Calculated properties

crystal & system & method & remark & result \\
\hline
amorphous In-Ga oxide (In:Ga = 2:1) & In atom (bonded to 6 O; 3.17 Å from the defect) at interstitial H (charge -1; as H on metal; nearest metals In at 1.8 Å, Ga at 2.5 Å, Ga at 2.8 Å, Ga at 2.9 Å and Ga at 3.0 Å) & LAK on r²SCAN geometries & such values missed their lab check, which had only other elements; a learned potential made the glass; usually not the lowest form at this charge; includes a lasting rearrangement of the glass & quadrupole coupling C_Q of ¹¹⁵In 155 MHz \\
amorphous oxide of In and Zn in the atomic ratio 2:1 & In atom (bonded to 5 O; 2.89 Å from the defect) at an O vacancy holding one H (charge +1; as H on metal; the missing O was bonded to 3 In and 1 Zn; nearest metals In at 2.3 Å, In at 2.4 Å, In at 2.4 Å, Zn at 2.7 Å and In at 2.9 Å) & r²SCAN & such values missed their lab check, which had only other elements; a learned potential made the glass; the structure isn't a minimum in HSE06; includes a lasting rearrangement of the glass & quadrupole coupling C_Q of ¹¹⁵In 171 MHz; field-gradient asymmetry η 0.84 \\
a-In2O3 & In atom (bonded to 5 O; to 6 O without the defect; 2.57 Å from the defect) at an O vacancy (charge +2; the missing O was bonded to 4 In; nearest metals In at 2.1 Å, In at 2.1 Å, In at 2.6 Å, In at 3.0 Å and In at 3.5 Å) & LAK on r²SCAN geometries & such values missed their lab check, which had only other elements; a learned potential made the glass & quadrupole coupling C_Q of ¹¹⁵In 141 MHz \\